First-principles data

Task: estimate the GGA-PBEsol result for Fe2Ni12GaGe (I4/mmm).
Answer: magnetization M 0.7 μB/atom

Q: What does PET-OMat-S (machine-learned potential) give for the barium calcium mercury phosphide BaCaHgP2 (Cmc21, orthorhombic)?
A: The heat of formation is -0.9 eV atom⁻¹.

Task: estimate the PET-OMAD-S+D3(BJ) (machine-learned potential) result for CS2 (P42/mnm) (+2.25% biaxial strain in the (001) plane) (remark: doubtful: it relaxed to a cell whose proportions differ from the given one's by over 8%).
Answer: strain energy Es 1.033 meV per atom and ⟨σ∥⟩ (tension positive) 0.164 GPa

Q: What does r2SCAN+rVV10 give for HfTiMo2O10 (P-1) (+0.8% uniaxial strain along [001]) (remark: doubtful)?
A: The hole effective mass (harmonic mean over directions) is 0.664 m_e.